DFT results

formula & method & remark & result \\
\hline
InAs$_{1-x}$Sb$_{x}$ (x = 0.0625)/Al$_{0.75}$Ga$_{0.25}$As$_{0.0625}$Sb$_{0.9375}$ on GaSb(001) & HSE06 + SOC & - & electron barrier from the first layer into the second layer 1.405 eV; hole barrier from the first layer into the second layer -0.202 eV; calculated E$_{g}$(first layer) 0.208 eV; calculated E$_{g}$(second layer) 1.411 eV \\
SrHfO$_{3}$/PbZr$_{x}$Hf$_{1-x}$O$_{3}$ (x = 0.75) on PbZr$_{0.75}$Hf$_{0.25}$O$_{3}$(001) & a dielectric-dependent hybrid + SOC & this method failed a lab check: barrier for electrons & electron barrier from the first layer into the second layer -1.653 eV \\
InAs0.1875P0.8125/InAs0.625P0.375 on InP0.9375Sb0.0625(001) & HSE06 + SOC & - & electron barrier from the first layer into the second layer -0.200 eV; hole barrier from the first layer into the second layer -0.263 eV; calculated E$_{g}$(first layer) 1.154 eV; calculated E$_{g}$(second layer) 0.690 eV \\
In$_{x}$Ga$_{1-x}$P (x = 0.9375)/In$_{x}$Ga$_{1-x}$As (x = 0.5625) on InP(001) & HSE06 + SOC & - & electron barrier from the first layer into the second layer -0.331 eV; hole barrier from the first layer into the second layer -0.433 eV; calculated E$_{g}$(first layer) 1.365 eV; calculated E$_{g}$(second layer) 0.601 eV \\
β-Ga2O3/β-AlGaO3 on β-Al0.25Ga1.75O3(001) & a dielectric-dependent hybrid + SOC & - & electron barrier from the first layer into the second layer 0.874 eV; calculated E$_{g}$(first layer) 5.102 eV; calculated E$_{g}$(second layer) 6.114 eV \\
In$_{0.1875}$Al$_{0.625}$Ga$_{0.1875}$N/Al$_{x}$Ga$_{1-x}$N (x = 0.5625) on GaN(10$\bar{1}$0) & HSE06 + SOC & - & electron barrier from the first layer into the second layer 0.436 eV; calculated E$_{g}$(first layer) 3.640 eV; calculated E$_{g}$(second layer) 4.117 eV \\
CdTe/Hg$_{x}$Zn$_{1-x}$Te (x = 0.5625) on CdTe(001) & HSE06 + SOC & - & electron barrier from the first layer into the second layer -0.502 eV; hole barrier from the first layer into the second layer -0.362 eV; calculated E$_{g}$(first layer) 1.266 eV; calculated E$_{g}$(second layer) 0.402 eV \\
In0.25Al0.75As/In0.8125Al0.1875As0.75P0.25 on InP(001) & HSE06 + SOC & - & electron barrier from the first layer into the second layer -0.609 eV; hole barrier from the first layer into the second layer -0.158 eV; calculated E$_{g}$(first layer) 1.753 eV; calculated E$_{g}$(second layer) 0.986 eV \\